crystal, case, theory, remark, "absorption energy (Cl taken from gaseous HCl minus ½ H2, negative if exothermic) [eV]", energy relative to Cl on the surface [eV]
subsurface Cl_i in Ru(10-10), "1.4 × 10¹⁴ Cl atoms/cm², most stable position in the 2.15–4.3 Å depth range", RPBE on rescaled rev-vdW-DF2 geometries, "the same calculation in rev-vdW-DF2 missed its lab check on pure metals; metastable, as a structure with a displaced host atom lies over 1 eV lower", 7.53, 8.78
subsurface Cl_i in Mo(111), "1.9 × 10¹⁴ Cl atoms/cm², most stable position in the 2.15–4.3 Å depth range", RPBE on rescaled rev-vdW-DF2 geometries, the same calculation in rev-vdW-DF2 missed its lab check on pure metals, 6.53, 8.21